First-principles data

Within DFT-r2SCAN, PdHgIn4 (space group Fd-3m) is found to have a density of states within about 0.4 eV of the Fermi level of 0.344 states/eV per atom and an energy relative to the P4/mmm order of 0.982 meV/atom.
In2Ga4SeS5 (space group Cm) (+5.4% shear strain between [010] and [100]) was studied in PBEsol+D3(BJ), where its mean electron effective mass equals 0.16 electron masses.